Simulation summary

BaPb2As2O8 (space group P1) was studied in SevenNet-0 (machine-learned potential), where its energy of mixing from Pb3As2O8 and Ba3As2O8 in the C2 structure equals 3.88 meV/atom.